First-principles data

With GGA-PBEsol, we obtain for Pt₄CoCuAl₆ in I4/mmm, tetragonal (+1% equibiaxial strain in (001), other strain components zero) a calculated band gap of 0.0 eV.
Calculations on Hf5TiRh8In2 in P2/m (-1.2% biaxial strain in the (100) plane) with HISS yield a calculated band gap of 0.0 eV.